Calculated properties

BaCdPb2 (Amm2) was studied in SevenNet-0 (machine-learned potential) (remark: doubtful: it relaxed to a cell whose proportions differ from the given one's by over 8%), where its lowest zone-center optical phonon frequency (negative if imaginary) equals 21.01 1/cm. Within RPBE, GeSi4 (R3m) is found to have a calculated minimum direct band gap of 1.340 eV. scandium indium nitride (Sc3InN4) (C2/m) (biaxially strained by +2.25% in the (001) plane, cell otherwise fixed) was studied in DFT (r2SCAN), where its hole effective mass (harmonic mean over directions) equals 0.582 mₑ. Within PW91, intermetallic LiFe6Ga4 (R-3m) ((0001) in-plane biaxial strain of -1.5%) is found to have a density of electronic states g(E) within roughly 0.4 eV on either side of the Fermi level of 0.562 states/eV per atom, a degree of spin polarisation around E_F of -29.13 % and a maximum atom-resolved spin moment of 1.965 μB. intermetallic HoOs2Sn2 (I4/mmm) (at 1 GPa) was studied in DFT-PBEsol, where its volume per atom equals 20.9 Å^3/atom. Within rVV10, SnGe3S2Se2 (Pm) (+2.4% biaxial strain in the (001) plane) is found to have a distance from tin to the furthest atom in its first coordination sphere of 2.843 Å and an out-of-plane strain normal to (001) of -1.348 %. Within MACE-MPA-0 (machine-learned potential), Ge5Si7 (P3m1) is found to have a ΔH_f of 0.02 eV atom⁻¹. Within DFT (r2SCAN), calcium thallium vanadium oxide (Ca2Tl3VO6) (Fddd) is found to have a magnetic moment of 0.00 μ_B/atom.